Compound, Space group, System, Method, Result
HfO6PbSr2, No. 123, -, MACE-MPA-0 (machine-learned potential), energy of formation -2.64 eV/atom
magnesium sulfide(10-10) surface, No. 186, thickness t = 10.5 Å, HSE06@PBE, computed smallest direct gap 1.368 eV
FeB-type titanium monosilicide(100) surface, -, thickness t = 9.8 Å, GGA-PBE, density of states within about 0.2 eV of the Fermi level 0.589 states/eV per atom
Hf2Te3S3, Pm, -, PBE+D3(BJ), density of states within about 0.2 eV of the Fermi level 0.166 states/eV per atom